DFT results

Crystal & Space group & Case & Theory & Calculated bandgap [eV] \\
\hline
Cd$_2$MgS$_2$Se & Cm & - & LDA & 1.3 \\
Ag$_5$Pt & P$\bar{6}$2m & (10$\bar{1}$0) surface, 17.0 Å thick film & HSE12s & 0.0 \\
CsGd$_4$Rb$_3$Se$_8$ & R$\bar{3}$m & - & HISS & 2.8 \\
GaGeS & C2/m & - & HSE06+D3(BJ) & 0.6 \\
tetragonal Mg2 S1 Se1 Te2 Zn2 & P-4, No. 81 & - & MN15 & 3.7 \\
AgF$_3$K & Pnma & (100) surface, 9.2 Å thick film & r2SCAN+rVV10 & 0.0 \\
AgCr$_2$CuS$_6$Sb & C2 & - & M05-2X & 2.4 \\
Au$_2$CsP & Cmcm & (010) surface, 14.4 Å thick film & HSE06 & 1.7 \\
CdPb$_4$Te$_5$ & - & (100)-oriented film, around 8 Å thick, {322} surface in the parent cubic setting & HSE06 & 0.8 \\
AuPd$_5$ & C2/m & - & mBEEF & 0.0 \\
NiPt$_2$ & I4/mmm & (100) surface, 6.8 Å thick film & PBEsol+DMFT & 0.0 \\
Nb$_8$TaTi$_2$ & - & (001)-oriented film, thickness: approx. 12 Å, indexing: ordered cell & BEEF-vdW & 0.0 \\
Nb5TiC6 & C2/m & (010) surface, 4.7 Å film & r²SCAN & 0.0 \\
O$_2$Sc$_4$Sn$_3$Y$_2$ & I4/mmm & (101) surface, 4.3 Å thick film & HISS & 0.0 \\
Al$_5$Co$_2$Ni$_2$Ru & Cm & - & HSE06 & 0.0 \\
kermesite (Sb2OS2) & P-1 & sheet, 2 layers & HSE06+D3(BJ) & 2.4 \\
Cr2Pd2C & - & (10-11) film, about 7 Å thick (on the ordered crystal's own axes), with Fe for the outermost Cr & HSEsol & 0.0 \\
TaMoS2Se2 & P2/m & sheet, 2 layers & r2SCAN+D3(BJ) & 0.0 \\
C$_3$Mg$_2$ & C2/m & - & N12-SX & 2.3 \\
SiTe$_2$ & C2/c & - & B3PW91 & 1.2 \\
Co$_2$PdPt & P4/nmm & - & r²SCAN & 0.0 \\
In2AlAs2Sb & Cm & - & TASK & 1.1 \\
Br$_4$I$_2$K$_2$Te & C2/m & (001) surface, 12.9 Å thick film & HISS & 2.9 \\
Ni$_4$P$_2$Ti & P4$_2$/mnm & (001) surface, 5.3 Å thick film & SOGGA & 0.0 \\
AgBa$_2$CuSc$_2$Se$_6$ & Pm & - & HSEsol & 1.4 \\
Pb$_3$SeSn$_3$Te$_5$ & P2/m & (110) surface, 11.6 Å thick film & PBEsol & 0.2 \\
Al$_2$CaZn$_2$ & I4/mmm & - & HISS & 0.0 \\
CdCu$_2$PbTe$_4$ & Fmm2 & - & HSE06 & 0.0 \\
Al2PAs & Pca21 & (100) surface, 3.4 Å film & sX-LDA & 2.3 \\
Hf6C3N2O & C2/m & - & HSE06 & 0.0 \\
CoNi$_2$Pd & R3m & (11$\bar{2}$0) surface, 3.8 Å thick film & HSE06 & 0.0 \\
Co$_3$Nb$_2$Zn$_2$ & R$\bar{3}$m & - & HSE06 & 0.0 \\